Simulation summary

r²SCAN gives rhombohedral Sc5Al3N8 (space group R-3m) (uniaxially strained by -1.5% along [1-100]) an atomic volume of 10.2 A^3/atom.
r²SCAN gives tetragonal indium (space group I4/mmm) a N(E) within ~0.2 eV of EF of 0.431 states/eV per atom, an average vF of 15.90 10⁵ m/s, an elastic stiffness coefficient c11 of 44.51 GPa, an elastic stiffness coefficient c12 of 40.19 GPa, an elastic stiffness coefficient c13 of 39.53 GPa and an elastic stiffness coefficient c33 of 49.82 GPa. In experiments on In (I4/mmm), the C11 is 45.1 GPa (bct, single crystal, 300 K), the C12 is 39.5 GPa (single crystal, 293 K), the C13 is 41.51 GPa (tetragonal, single crystal, 300 K, adiabatic) and the C33 is 44.4 GPa (single crystal, 293 K).
rev-vdW-DF2 predicts that h-boron nitride (biaxially strained by +1.2% in the (0001) plane) has an electron effective mass m* of 0.52 m₀.
LDA predicts that NiPS3 (space group C2/m) (-0.75% biaxial strain in the (001) plane) has a magnetic moment per atom of 0.00 μB per atom.
WC predicts that trigonal MgCoO2 (space group P3m1) (remark: not the ground state) has a largest on-site spin moment of 2.381 Bohr magnetons.
GGA-PBEsol gives MgSnO2 (space group P-6m2) (on the lattice of MgZnO2) an elastic stiffness coefficient c44 of 12.86 GPa.
GFN1-xTB (tight binding) predicts that white tin (tin) (biaxially strained by -1% in the (001) plane) has a lowest zone-centre optic mode frequency (negative when imaginary) of -54.20 cm-1.
r²SCAN predicts that Pb4C3Ge (space group Amm2) has an E_f of 1.23 eV/atom.
PET-OMat-S (machine-learned potential) gives tetragonal GeV2Te4 (space group I-4m2) an atomic volume of 26.3 A^3/atom.
GGA-PBEsol gives a 2D sheet of tin(IV) sulfide (+2% in-plane biaxial strain) an electron effective mass m* of 0.38 m₀.
GGA-PBE predicts that rhombohedral Sn4GeS3Te2 (space group R3m) (biaxially strained by +0.5% in the (0001) plane) has a lattice parameter a of 4.247 Å, a c lattice constant of 52.34 Å, a theoretical density of 5.476 g cm⁻³, a mean nearest-neighbor separation of 2.906 Å, a shortest S nearest-neighbour distance of 2.738 Å and a longest S–neighbour distance in the first coordination sphere of 3.069 Å.
LDA gives trigonal ScInGa2O6 (space group P-3m1) an atomic volume of 11.1 A^3/atom.